Calculated properties

r²SCAN predicts that Ca2 La1 Nb1 O6 (R3, no. 146) has a computed band gap of 4.2 eV.

GGA-PBEsol predicts that As4 Pd4 Zr3 (I-42m, no. 121) (at the lattice parameters of Zr3Pd4Sb4) has a computed band gap of 0.5 eV.

rSCAN gives As2 Na1 Ta1 (I-42d, no. 122) a computed band gap of 1.0 eV.

GGA-PBEsol gives Ge1 Hf1 Ta1 (P4/nmm, no. 129) a computed band gap of 0.0 eV.

HSE predicts that L12 Mn3Ge (Pm-3m) (+2.4% uniaxial strain along [001], other dimensions held) has a computed band gap of 0.0 eV. Experiment gives unstrained Mn3Ge (phase not stated) a band gap of 0 eV (a metal, no gap).

GGA-PBEsol predicts that B2 Ga1 S6 Sr1 (R-3, no. 148) has a computed band gap of 0.0 eV.

r2SCAN+SOC gives Al1 In3 Zn2 Zr2 (Fmmm, no. 69) a computed band gap of 0.0 eV.

HISS+SOC predicts that Hf4CuZnN2 (P-6m2) (on the lattice of Hf4AuZnN2) has a computed band gap of 0.0 eV.

DD-r2SCANH predicts that ordered Sc0.5In0.5N (Pmmn, no. 59) has a computed band gap of 2.9 eV.

r²SCAN gives S2 Se2 Ti1 W1 (R3m, no. 160) a computed band gap of 0.0 eV.

HISS gives MgV2Te4 (C2/m) a computed band gap of 0.4 eV.

r²SCAN predicts that Ga1 Ni1 P1 (F-43m, no. 216) (at the lattice parameters of NiAlP) has a computed band gap of 0.0 eV.

GGA-PBEsol predicts that ordered Na1.5Li0.5Se (P-4m2, no. 115) has a computed band gap of 2.2 eV.

r2SCANh predicts that Ca4 Cs2 K1 Rb1 Sb4 (I4mm, no. 107) has a computed band gap of 2.4 eV.

HSE gives Al2 Co3 Zn1 (P4/mmm, no. 123) (at the lattice parameters of MgCo3Al2) a computed band gap of 0.0 eV.

DSH predicts that Al2 Li2 S1 Se3 (C2, no. 5) has a computed band gap of 4.9 eV.

HSE gives Bi1 Hg1 Na1 S4 (I-4, no. 82) a computed band gap of 1.7 eV.

optB88-vdW gives Hf5 Ta3 V4 (I4mm, no. 107) a computed band gap of 0.0 eV.

r²SCAN predicts that Ni1 Ru5 (P-6m2, no. 187) (at the lattice parameters of Ru5Pt) has a computed band gap of 0.0 eV.

rVV10 predicts that Ce1 H1 I2 (P6_3/mmc, no. 194) has a computed band gap of 0.0 eV.

DD-RSH-CAM predicts that H6 Na1 Os1 Y1 (F-43m, no. 216) (at 8 gigapascals) has a computed band gap of 5.1 eV.

HSE predicts that Al2 Ga1 Si1 Sr1 (I4mm, no. 107) has a computed band gap of 0.0 eV.

HSE06+D3 predicts that Br3 Cl1 Sb4 Se4 (P3m1, no. 156) has a computed band gap of 1.4 eV.

HSE12 predicts that PdAuO2 (R-3m) has a computed band gap of 0.0 eV.

HSE gives ScRhPt2 (P4/mmm) (-2% uniaxial strain along [100]) a computed band gap of 0.0 eV.

HSE gives β-molybdenum disilicide (+2.4% equibiaxial strain in (10-10), other strain components zero) a computed band gap of 0.6 eV.

r²SCAN gives Ga1 Sr1 Y1 (P4/nmm, no. 129) a computed band gap of 0.0 eV.

HSE gives Ca1 Sb2 Ti1 (R3m, no. 160) a computed band gap of 0.0 eV.

r2SCAN-L predicts that SiTe (Cmc21) has a computed band gap of 0.5 eV. In experiments on SiTe (amorphous), the optical gap is 1.24 eV (mobility edge to mobility edge transition, pump-probe reflectivity).

HSE predicts that ordered PbS0.2Te0.8 (C2/m, no. 12) has a computed band gap of 1.1 eV.

rSCAN gives In2 Sc1 (P6/mmm, no. 191) a computed band gap of 0.0 eV.

GLLB-SC predicts that Bi1 Sb2 Sc1 Se2 Te4 (Pm, no. 6) (+1.5% equibiaxial strain in (010), other strain components zero) has a computed band gap of 1.1 eV.